1. Ta(NH)Br$_3$_ad on N-term. ε-TaN(10$\bar{1}$1): rev-vdW-DF2 (remark: some starts fell apart, so it may be short-lived) N-H bond length within the adsorbate 1.04 Å